crystal, system, theory, remark, ΔE_rxn (species adsorbed separately) [eV]
the reaction CH2CHCCH* → CHCHCCH* + H* on Mo(110), -, rev-vdW-DF2, not checked against measurements, -0.33
the reaction NH3* + F* → NH2* + HF* on Ru(0001) precovered with 5.9 N per nm², 1.02 nm² cell, RPBE//rev-vdW-DF2, not checked against measurements, 0.74